Simulation summary

BaIrO6Pd (space group No. 149), neutral H interstitial defect, 27-atom cell by PBEsol (remark: doubtful: the moment doesn't fit the electron count, so bands are partly filled on this k-mesh) => density of states within about 0.4 eV of the Fermi level 0.455 states/eV per atom, spin polarisation near the Fermi level -8.06 %, net spin moment of the cell 6.735 μB, largest spin moment on one atom 0.990 μB
AgPbAsS3 (space group P21/c), P substituting for S (3-fold site), 1 in 12 by SevenNet-l3i5 (machine-learned potential) => substitution energy 0.82 eV